Task: estimate the r2SCAN result for an In atom (neighbours O at 2.09, 2.11, 2.11, 2.16 and 2.39 Å; nearest metal Zn at 3.13 Å; 3.92 Å from the defect) at interstitial H (charge +1; as a hydroxyl; nearest metals Zn at 2.3 Å, Ga at 2.4 Å, Zn at 2.4 Å, In at 2.6 Å and Zn at 2.7 Å) in a-InGaZnO₄ obtained at a quenching rate of 3 K ps⁻¹ (remark: not checked against measurements; a learned potential made the glass; without the cell's charged background, about 0.2 eV higher per unit of positive charge; with the core hole its sign may differ).
Answer: initial-state ΔBE(In 1s) vs. the In mean in the defect-free film 0.41 eV and initial-state In 1s core-level shift (CLS) from the same atom's binding energy in the pristine structure 0.47 eV